First-principles data

| Compound | Symmetry | Functional | Result |
|---|---|---|---|
| ZrAuAl | P6̄m2 | GAM | DOS within ~0.2 eV of EF 0.632 states/eV per atom; ⟨vF⟩ 3.985 10⁵ m/s; isotropically averaged Drude plasma energy 4.110 eV; intraband plasma energy for polarisation parallel to the basal plane 3.277 eV; c-axis unscreened plasma energy 5.403 eV; ⟨ρλ⟩ (orientational average) 14.09 10⁻¹⁶ Ω m² |
| Ag₇Pt | Fm3̄m | LDA | DOS within ~0.2 eV of EF 0.240 states/eV per atom |
| Sc₂TiAlO | P4/mmm | LDA+U+SOC | DOS within ~0.2 eV of EF 0.708 states/eV per atom |
| SrCa2Zn3 | P4/mmm | HSE06 | DOS within ~0.2 eV of EF 0.655 states/eV per atom |